| compound | symmetry | method | result |
|---|---|---|---|
| Y3CBi | P63/mmc | GGA-PBEsol | C33 109.1 GPa; C44 6.86 GPa; ν (Hill average) 0.325 |
| Nb8W | I4/mmm | GGA-PBEsol | C33 276.7 GPa; C44 16.63 GPa; ν (Hill average) 0.425; longitudinal sound velocity vl (polycrystalline) 4.852 km/s; vt (polycrystal) 1.752 km/s; ΘD (elastic) 229.2 K |
| Sc3O | P6322 | GGA-PBEsol | C33 171.7 GPa; C44 53.76 GPa; ν (Hill average) 0.257; longitudinal sound velocity vl (polycrystalline) 6.643 km/s; vt (polycrystal) 3.798 km/s; ΘD (elastic) 486.0 K |
| Sc4Rh2CuZn | R-3m | GGA-PBEsol | C33 185.2 GPa; C44 37.78 GPa; ν (Hill average) 0.344; longitudinal sound velocity vl (polycrystalline) 5.229 km/s; vt (polycrystal) 2.547 km/s; ΘD (elastic) 333.2 K |